Formula  Space group  System  Theory  Remark  Result
NbW2C3  P-6m2  S substituting for C (next to 6 W), 1 in 12  DFT-r2SCAN  -  a 2.977 angstrom; c 8.672 angstrom; average distance from the impurity site to the 6 nearest atoms 2.326 angstrom; volume change per atom 2.991 %
trigonal BaTlAs (112̄0)  No. 156  9.2 Å film  HISS+SOC  doubtful: it includes the strain energy of another functional's geometry  E_surf 0.44 J m-2
hexagonal BaPd₂Al₉  No. 191  neutral antisite Al on the Pd sublattice, 24-atom cell, from the pure elements  DFT-r2SCAN  -  defect formation enthalpy ΔHf 3.51 eV
CuZnAs  P63mc  (11-20) surface, 4.1 Å film  PET-OMat-S (machine-learned potential)  -  E_surf 0.34 J m-2
tetragonal Ru₂PtGa₃  No. 123  -  r²SCAN+rVV10  -  N(E) within ~0.4 eV of EF 0.439 states/eV per atom
hexagonal Zr₃Ir₂RhIn₃  No. 189  -  DFT-HSE06  -  theoretical energy band gap 0.00 eV
tetragonal Ni₉Si₂Sb  No. 123  -  HISS  -  N(E) within ~0.4 eV of EF 0.263 states/eV per atom; Hill shear modulus 104.6 GPa; Hill Young's modulus EH 272.6 GPa; C11 346.0 GPa; C12 166.9 GPa; C13 179.3 GPa
cubic FeIrMnAl  No. 216  -  DFT-r2SCAN  -  N(E) within ~0.4 eV of EF 0.667 states/eV per atom; spin polarization P close to the Fermi level -52.39 %; maximum local spin moment 3.618 μ_B; M_orb for the most magnetic atomic species 0.052 μ_B